With r2SCAN ΔSCF on r2SCAN+rVV10 geometries, we obtain for a C atom (in C8H21HfN2O2; bonded to 3 H and C; one of 2 alike) of the adsorbed product of the step O-Hf(NEtMe)3* + glycol → O-Hf(NEtMe)2(OCH2CH2OH)* + HNEtMe (earlier: Hf(NEtMe)4 binds at O-H and loses NEtMe as HNEtMe) on α-cristobalite SiO2(101) with 4.9 single silanols per nm² (coverage 0.61 per nm²) (remark: not checked against measurements; the product may have lower forms) a C 1s core-level shift vs. C bound to 3 H and another C in gas-phase TEMAH of -0.21 eV, an initial-state part of the C 1s shift (relative to C bonded to 3 H and C in gaseous Hf(NEtMe)4) of 0.40 eV and a final-state (screening) part of the C 1s shift (relative to C bonded to 3 H and C in gaseous Hf(NEtMe)4) of -0.61 eV.